{"formula": "the aqueous cleavage of the Ge-Ge bond of Ge(OH)2F-GeH3 (a cluster model of germanium) by water", "case": "3 further explicit waters, in pure water, associative path", "xc": "LC-ωPBE-D3(BJ)/SMD//B3LYP-D4", "remark": "this method missed its lab check", "Gibbs energy of the reactant complex relative to the separated reactants (25 °C) [kJ/mol]": 17.9, "Gibbs energy of the first transition state relative to the separated reactants (Ge-O forms and 2 H transfers, 25 °C) [kJ/mol]": 61.7, "Gibbs energy of the first intermediate relative to the separated reactants (adduct, 25 °C) [kJ/mol]": 58.1, "Gibbs energy of the second transition state relative to the separated reactants (Ge-Ge breaks, 25 °C) [kJ/mol]": 175.2, "Gibbs energy of the second intermediate relative to the separated reactants (with the bond broken and a new group on the center, 25 °C) [kJ/mol]": 169.0}
{"formula": "the aqueous oxidation of the Si-H bond of SiH(GeH3)2-H (a cluster model of SiGe) by H2O2 with HF", "case": "3 further explicit waters, etchant at 1 mol/L, its parts already together, multistep oxidation", "xc": "ωB97M-V/SMD//B3LYP-D4", "remark": "this method missed its lab check", "Gibbs energy of the reactant complex relative to the separated reactants (25 °C) [kJ/mol]": 25.1, "Gibbs energy of the first transition state relative to the separated reactants (Si-O forms and H transfer, 25 °C) [kJ/mol]": 135.1, "Gibbs energy of the intermediate relative to the separated reactants (adduct, 25 °C) [kJ/mol]": 110.9, "Gibbs energy of the second transition state relative to the separated reactants (H-O forms, Si-H breaks and O-O breaks, 25 °C) [kJ/mol]": 145.0, "Gibbs energy of the product complex relative to the separated reactants (25 °C) [kJ/mol]": -389.0}
{"formula": "aqueous cleavage of the Si-B bond of SiH2(OH)-BH3⁻ (a cluster model of boron-doped silicon) by OH⁻ with N(CH3)4⁺", "case": "1 M pre-complexed etchant, +3 explicit H2O, direct reaction, no adduct formed", "xc": "ωB97M-V/SMD//B3LYP-D4", "remark": "this method missed its lab check", "Gibbs energy of the reactant complex relative to the separated reactants (25 °C) [kJ/mol]": 8.4, "Gibbs energy of the first transition state relative to the separated reactants (H transfer, 25 °C) [kJ/mol]": 142.0, "Gibbs energy of the intermediate relative to the separated reactants (with the bond whole, 25 °C) [kJ/mol]": 61.6, "Gibbs energy of the second transition state relative to the separated reactants (Si-O forms, Si-B breaks and 2 H transfers, 25 °C) [kJ/mol]": 105.4, "Gibbs energy of the product complex relative to the separated reactants (25 °C) [kJ/mol]": -110.6}
{"formula": "HF-induced Si–Si bond scission in the silicon model cluster Si(SiH3)(OH)2–SiH3 in the aqueous phase", "case": "associative pathway, 2 additional explicit waters, etchant concentration 1 mol/L", "xc": "PBE0-D3(BJ)/SMD//B3LYP-D4", "remark": "this method missed its lab check", "Gibbs energy of the reactant complex relative to the separated reactants (25 °C) [kJ/mol]": 14.3, "Gibbs energy of the first transition state relative to the separated reactants (Si-F forms and 2 H transfers, 25 °C) [kJ/mol]": 59.4, "Gibbs energy of the intermediate relative to the separated reactants (adduct, 25 °C) [kJ/mol]": 55.2, "Gibbs energy of the second transition state relative to the separated reactants (Si-Si breaks and 2 H transfers, 25 °C) [kJ/mol]": 82.4, "Gibbs energy of the product complex relative to the separated reactants (25 °C) [kJ/mol]": -95.6}